DFT results

According to PBE+U, Eu5B4P6 (P4/mbm) has a net magnetic moment μ of 2.32 μB/atom.
At the HSE06 level, HfTiO4 (Pmn21) shows a computed energy gap of 5.02 eV. In the lab, HfTiO4 (orthorhombic, Pbcn) shows an optical gap of 3.42 eV (film, annealed, indirect allowed transition, XPS Hf:Ti 0.38:0.62, optical absorption).
At the GGA-PBEsol level, monoclinic ordered MgS₀.₅Se₀.₅ (Cm) shows a cell volume per atom of 24.3 Å³/atom.
At the GGA-PBEsol level, orthorhombic Nb₃TaAs₂P₂ (Pmm2) (remark: without LO-TO splitting) shows a highest-frequency Γ mode without LO–TO splitting of 381 1/cm.
According to MACE-MPA-0 (machine-learned potential), trigonal CoRh₇Ru₆ (P3m1) (remark: without LO-TO splitting) has a highest-frequency Γ mode without LO–TO splitting of 252 1/cm.
According to PET-OMat-S (machine-learned potential), cubic MnTe (manganese monotelluride) (Fm3̄m) (at 3 GPa) has an enthalpy difference with respect to the zincblende (ZB) structure of -155.7 meV atom⁻¹.
At the SevenNet-0 (machine-learned potential) level, monoclinic NiCo₃Ir₂ (C2/m) shows a G_H of 69.81 GPa and a Hill-averaged Young's modulus of 190.5 GPa.
At the MACE-MPA-0 (machine-learned potential) level, cubic Ti₂PbSrO₆ (Fm3̄m) shows a cell volume per atom of 12.4 Å³/atom.
According to GGA-PBE, La2Ti2O7 (Cmc21) (-0.75% biaxial strain in the (001) plane) has a cell parameter a of 3.873 Å, a b of 25.64 Å, a cell length c of 5.733 Å, a calculated density of 5.663 g/cc, an average nearest-neighbour interatomic distance of 1.975 Å and a shortest bond length from La to its first coordination sphere of 2.400 Å. Measurements on unstrained La2Ti2O7 (monoclinic layered perovskite, P21) find a density of 5.78 g/cm³ (theoretical density from unit cell).
According to PET-MAD-S 1.6 (machine-learned potential), HfZrO4 (I41/a) has a cell volume per atom of 11.2 Å³/atom.
At the GGA-PBEsol level, Cs2AgYCl6 (Fm-3m) (+2% biaxial strain in the (001) plane) shows a direction-averaged optical dielectric constant of 3.267, a polarization-averaged long-wavelength refractive index of 1.807 and a double refraction (n_e − n_o) of 0.020.
At the GGA-PBEsol level, tetragonal SnGeSeTe (P4mm) (+1.5% uniaxial strain along [100]) shows a cell length c of 6.147 Å, a calculated density of 6.101 g/cc, an average nearest-neighbour interatomic distance of 2.754 Å, a shortest bond length from Te to its first coordination sphere of 2.939 Å, a maximum first-shell Te–neighbour separation r_max of 3.122 Å and an average transverse strain of -0.518 %.
At the GGA-PBEsol level, trigonal HfSiC₂ (P3m1) (+2% uniaxial strain along [0001]) shows an average transverse strain of -0.650 %.
At the PET-OMAD-S (machine-learned potential) level, rhombohedral NbVLi₂O₆ (R3̄) (remark: without LO-TO splitting) shows a highest-frequency Γ mode without LO–TO splitting of 855 1/cm.
At the PET-OMat-S (machine-learned potential) level, a sheet of CoCl2 (+1.2% biaxial strain in its plane) shows a lowest zone-centre optic mode frequency (negative when imaginary) of 142.3 1/cm.
According to GGA-PBEsol, rhombohedral Ga₄InP₄Sb (R3m) (-0.5% uniaxial strain along [0001]) has a cell volume per atom of 22.7 Å³/atom.